Simulation summary

r2SCAN+rVV10 gives the reaction Si2H6(g) → Si2H5* + H* (dissociative adsorption; Si2H5 goes to the P atom and H to the Ge atom) at the two atoms of one dimer (bare Ge and bare P) on clean Ge(001)-(2×1) (in-plane supercell area 2.56 nm²) a length of the newly formed Si-P bond in the product of 2.26 angstrom and a length of the newly formed H-Ge bond in the product of 1.54 angstrom.
r2SCAN-D4//ωB97X-D3(BJ) gives the reactant complex of the gas-phase ligand exchange Ni(EtCp)2 + AlCl3 → Ni(EtCp)Cl + Al(EtCp)Cl2 (triplet spin state) (remark: not checked against measurements) an enthalpy at 298 K with respect to the infinitely separated reactants of -90.8 kJ mol⁻¹.
HSE06 hybrid DFT predicts that the (C_Si–In_Si) defect complex in diamond cubic silicon (Q = 0, S = 1/2, point group ~Cs) (remark: the cell is far too small for this state) has a total net spin on carbon atoms of 0.01 electrons, a total net spin on indium atoms of 0.06 electrons and a total net spin on silicon atoms of 0.93 electrons.
r2SCAN-D4//ωB97X-D3(BJ) gives the gas-phase dissociative ionization e⁻ + SeCl(NEt2) → Se(NEt2)⁺ + Cl + 2 e⁻ (remark: not checked against measurements) a thermodynamic threshold (T = 0 K) of 10.05 eV.
r2SCAN on HSE06 geometries gives the (Ti_Ga–H_i) defect complex in β-gallium oxide (charge +1, spin 1/2, on the Ga site with 6 O at a mean 2.00 Å, about C1 symmetry, nucleus: H with 1 O at 0.98 Å, part of the defect, 2.86 Å from the atom with the most spin) a ¹H isotropic hyperfine coupling constant of 0.73 MHz, a ¹H anisotropic hyperfine constant b (A∥ = a + 2b) of 3.23 MHz and a N↑ − N↓ in the atom's Voronoi cell of 0.001 electrons.
PBEsol on r2SCAN+rVV10 geometries gives a free-standing (100) film of 6 cation layers cut from polar orthorhombic (Pca21) Hf0.5Zr0.5O2 (polar axis c, Hf and Zr in alternate planes, with 1 × (O replaced by 2 F) on each face per 26 Å² cell) (remark: not checked against measurements; the bare film is only metastable) a ΔE_rxn per O exchanged for 2 F (clean-slab reference, HF consumed, H2O formed, negative if favored) of -2.447 eV.
transition-state theory on HSE06-D3(BJ)//r2SCAN+rVV10 with a ωB97M-V cluster correction predicts that the etch step (*Ge)2(*GeH)Ge(SH) + HF(g) → (*Ge)2(*GeH)GeF + H2S(g) (HF replacing SH) on Ge(100)-(2×1) surface with one SH and one H per dimer (all SH on the same side of the dimer row) (at the Ge coordinated before reaction to one S (2.27 Å) and three Ge (2.45, 2.46, 2.51 Å), the 2.27 Å bond breaking, 1.28 nm² cell) (remark: r2SCAN+rVV10 missed its lab check on barriers) has a log10 of the reaction rate per free site in s⁻¹ from the gas phase at 1 Torr and 25 °C of -12.2, a log10 of the reaction rate per free site in s⁻¹ from the gas phase at 1 Torr and 250 °C of -5.7, a log10 of the reaction rate per free site in s⁻¹ from the gas phase at 1 Torr and 600 °C of -2.2, a log10 of the rate constant in s⁻¹ for reaction from the adsorbed state at 25 °C of -8.7, a log10 of the rate constant in s⁻¹ for reaction from the adsorbed state at 250 °C of 0.4 and a log10 of the rate constant in s⁻¹ for reaction from the adsorbed state at 600 °C of 5.3.
DFT (PBEsol) gives the band of the antisymmetric Si-Cl stretch of Cl bonded to Si (the lower in wavenumber of 2 such; one mode per cell) at the reacting site after the step O-H* + SiCl4 → O-SiCl3* + HCl on amorphous SiO2 with 4.1 OH per nm² (1.5 nm² cell) (remark: not checked against measurements; one small patch, and a learned potential made the glass; another conformer than in r2SCAN+rVV10; the product may have lower forms) an integrated IR absorption intensity per cell, polarised along the surface normal of 44 km/mol.
rev-vdW-DF2 gives SiH3 adsorbed on Si-terminated CoSi2(111) precovered with 9.0 Cl per nm² (1.12 nm² cell) (remark: the layer rearranges into a higher form than its reference, and a lower one may exist; may include a further rebuilding of the surface) an adsorbate net charge from Bader charge analysis of 0.11 e, an adsorbate-induced work function change of -0.53 eV and a largest harmonic frequency of the adsorbed species of 2117 1/cm.
r2SCAN+rVV10 gives the band of the rock of NH2 bonded to Si (the 3rd highest in wavenumber of 3 such; one mode per cell) at the reacting site after the step N-HfCl(NH2)2* + NH3 → N-Hf(NH2)3* + HCl (earlier: HfCl4 binds at N-H and loses Cl as HCl, then NH3 replaces the grafted group's Cl with NH2, releasing HCl (twice)) on β-Si3N4(0001) with 6.0 NH2 and 6.0 NH per nm² (1.5 nm² cell) (remark: such values missed their lab check in r2SCAN+rVV10; the product may have lower forms; less sure, as it couples to atoms that were held) a harmonic vibrational frequency of 874 1/cm and a harmonic wavenumber after deuteration (H → D) of 706 1/cm.
RPBE//rev-vdW-DF2 gives the reaction AlH3(N(CH3)3)* → AlH3* + N(CH3)3* on Al-terminated θ-CuAl2(001) precovered with 6.2 I per nm² (slab cell with a surface area of 1.46 nm²) (remark: the surface itself rearranges; any barrier to entering the layer is left out; no saddle, and the path may rise further) an Ea,app along the proposed path (gas-phase reactant as reference) of 0.86 eV.
PBEsol on HSE06 geometries gives the (Ge_Al–Ge_Al) defect complex in alpha-alumina (charge +1, spin 1/2, about C3 symmetry, nucleus: Ge with 6 O at 1.87 to 1.94 Å, part of the defect, 2.84 Å from the atom with the most spin) (remark: this charge is never the stable one; the isotropic part lacks core polarization) an isotropic hyperfine coupling A_iso of the ⁷³Ge nucleus of 1.12 MHz and a ⁷³Ge dipolar hyperfine constant T (A∥ = a_iso + 2T) of -0.14 MHz.
HSE06 on r2SCAN+rVV10 geometries predicts that (Ga, La) co-doped layered hexagonal AlN with 16.7% Ga and 16.7% La on the cation sites, layers held flat (0 GPa, Al32Ga8La8N48 quasirandom supercell, single configuration) (remark: this method missed its lab check) has a calculated E_gap (counting any defect levels) of 2.7 eV.
r2SCAN+rVV10//rev-vdW-DF2 gives the reaction Al(CH3)Cl2* → Al(CH3)Cl* + Cl* on Co(0001) (remark: this method puts whole depositions too far uphill; a bond is so stretched that an adsorbate may be little more than its pieces) a ΔE of reaction with adsorbates at infinite separation of -0.09 eV.
r2SCAN meta-GGA predicts that substitutional N on an O site near the amorphous Al2O3/amorphous InGaZnO4 interface (depth in a-InGaZnO4 = 6.5 Å, relative to interface 1) (remark: one site in one model; a metastable level in HSE06; the glass itself may hold the carrier; includes a wider rearrangement of the stack; an unsure charge correction; its depth differs with its charge; the same calculation in HSE06 missed its lab check) has a +7/+6 trap level above the valence band edge of amorphous InGaZnO4 of 1.28 eV.
PBEsol (partly with r2SCAN force constants) + T-matrix and Boltzmann transport gives interstitial As in monoclinic HfO2 [P21/c] (charge +3, no free-carrier scattering, averaged over directions) (remark: the same calculation in r2SCAN missed its lab check on dopants that give free carriers; the defect's scattering is probably a little low; the host's anharmonic force constants fit less well than usual) a phononic thermal conductivity at 300 K with 1 × 10¹⁷ defects per cubic centimeter of 13.1 W m-1 K-1, a lattice thermal conductivity (LTC) with 1 × 10^18 defects/cm^3 at T = 300 K of 13.1 W m-1 K-1, a κL at 300 K with 1 × 10¹⁹ defects/cm³ of 12.5 W m-1 K-1, a phononic thermal conductivity at 300 K with 1 × 10²⁰ defects per cubic centimeter of 9.50 W m-1 K-1 and a κL at 300 K with 1 × 10²¹ defects/cm³ of 4.71 W m-1 K-1.
HISS predicts that substitutional N on an O site near the amorphous Al2O3/amorphous InGaZn4O7 interface (2.2 Å from interface 1 in a-InGaZn4O7, coordinated by 4 Zn) (remark: one site in one model; the same calculation in HSE06 missed its lab check) has a 0/-1 trap level above the valence band edge of amorphous InGaZn4O7 of 2.32 eV.
rev-vdW-DF2 gives the step HF* → F* + H* on the Si-terminated Mo3Si(110) surface with a F precoverage of 8.9 nm⁻² (slab cell with a surface area of 1.35 nm²) (remark: this method missed its lab check on clean surfaces' barriers; the surface itself rearranges) an activation energy from the adsorbed reactant of 0.95 eV and an activation barrier for the back reaction starting from separately adsorbed products of 1.37 eV.
r2SCAN on HSE06 geometries gives the (N_O–N_O) defect complex in cubic yttrium oxide [Ia-3] (q = +1, S = 1/2, approximately C2 symmetry) a total net spin on nitrogen atoms of 0.88 electrons, a total net spin on oxygen atoms of 0.03 electrons and a total net spin on yttrium atoms of 0.09 electrons.
RPBE gives a Si dangling bond (three O back bonds) near the SiO2/Si(111) interface (model 2) (1.2 Å into the amorphous SiO2 from interface 1, total charge 0, reaction: Si• + H2 → Si-H + H) (remark: one path at one site in one model; the same calculation in HSE06 missed its lab check) a relative energy of the initial state (zero: separated neutral dangling bond and H2 gas molecule) of 0.18 eV, an apparent reaction barrier measured from the isolated neutral dangling bond and gaseous H2 of 0.72 eV, a final-state energy relative to the isolated neutral dangling bond and gas-phase H2 of 0.67 eV and a ΔE(∞), reactants and products each at infinite separation of 0.55 eV.
HSE06 + one-dimensional multiphonon theory gives a Zn_Hf center in zircon-type hafnium silicate (μ_tot(q = 0) = 0 μB, μ_tot(q = -1) = 1 μB, q = -1 in a metastable atomic configuration) (remark: a lower electronic state was found; one charge is never the lowest (negative U); one vibration describes it poorly; other routes probably dominate; such values missed their lab check badly, and real capture can be far faster) a hole capture cross-section σp at 300 K via direct multiphonon emission, defect charge q = -1 before capture of 2.9e-19 cm², a hole capture cross-section σp at 450 K via direct multiphonon emission, defect charge q = -1 before capture of 3.4e-17 cm², a direct multiphonon rate coefficient for hole capture at T = 300 K into the defect with initial charge q = -1 of 1.8e-12 cm³/s and a local Arrhenius activation energy of the cross-section for capturing a hole at charge -1, near 300 K of 0.37 eV.
r2SCAN meta-GGA predicts that an O atom (bonded to 3 In and 1 Ga; 3.32 Å from the defect) at an O vacancy holding one H (charge -1; as H on metal; the missing O was bonded to 1 In, 1 Ga and 1 Zn; nearest metals Ga at 1.5 Å, In at 1.9 Å, Zn at 2.4 Å, Ga at 3.4 Å and Ga at 3.6 Å) in amorphous In-Ga-Zn-O (In:Ga:Zn = 2:1:1) (remark: such values missed their lab check; a learned potential made the glass; it may ionize in a larger cell; metals trap two of the electrons, and in HSE06 such forms are almost never as stable as charge +1) has a C_Q(¹⁷O) of -2.25 MHz and an EFG asymmetry parameter η of 0.82.
r2SCAN+rVV10 predicts that an individual Ga atom on the (111) surface of Al has a nearest Al neighbor distance at the minimum-energy binding site of 2.63 angstrom, a height above the topmost atom of the clean surface at the most stable adsorption site of 1.94 angstrom, an absolute Hirshfeld spin moment of the adatom at its most stable site of 0.00 μ_B and a ΔE_hcp-fcc of -0.046 eV.
DD-PBE0 on HSE06 geometries predicts that Al on Si's site next to Ge on Si's site in 4H-SiC [P63mc] (4H polytype, charge 0, spin 1/2, on the hexagonal site of Si and the hexagonal site of Si, about C1 symmetry, nucleus: Si with 4 C at 1.88 to 1.89 Å, 7.88 Å from the atom with the most spin) (remark: probably depends on the cell's size; rough, as it's sensitive to the k-mesh; the isotropic part lacks core polarization) has an isotropic ²⁹Si hyperfine parameter A_iso of 12.3 MHz and a ²⁹Si dipolar hyperfine coupling T (A∥ = a_iso + 2T) of -2.11 MHz.